First-principles data

Within r2SCAN molecular dynamics, the recoil ejection of SiCl from the surface of Cl/Si(100) at a coverage of 6.8 nm⁻² (substrate initially bare with p(2×2) buckled dimers) (kick along the outward normal to the group SiCl as a whole, which has 3 Si-Si bonds to the surface and whose Si lies 1.94 Å below the highest atom, 1.18 nm² cell at 0 K, one trajectory after a recoil of 9.526 eV) is found to have a rise of the SiCl (at 120.14 fs) of 3.53 Å and a rise of the SiCl (at 153.33 fs) of 4.01 Å.